Simulation summary

Compound; Symmetry; Theory; Remark; Electron effective mass m* [m₀]
HfSn2GeO8; Cmmm; r²SCAN; -; 0.30
rhombohedral RbScSe2; R-3m; PBEsol; -; 0.60
half-Heusler TaIrGe; -; r²SCAN; -; 0.28
SrScAgSe3; Cmcm; r²SCAN; -; 0.79
CsRbAuSb; P21/m; r²SCAN; doubtful; 0.56
orthorhombic LiY2O3H; Immm; HSE06; -; 0.53
tetragonal RbKLi2Te2; P4mm; r²SCAN; -; 0.27
rhombohedral Cs4SSe; R-3m; PBEsol; -; 0.33